{"compound": "an adlayer of SiF on Si-terminated C54-TiSi2(111)", "system": "1.36 nm² cell", "method": "r2SCAN+rVV10//rev-vdW-DF2", "remark": "not checked against measurements; the surface itself rearranges; at best metastable in rev-vdW-DF2; lies above a mixture of thinner and denser layers in rev-vdW-DF2; may be far too high, as forms that rebuild the surface were set aside", "Ē_f per adsorbate (θ = 4.4 nm⁻², zero of energy: HF(g), SiH4(g), H2(g)) [eV]": -1.40}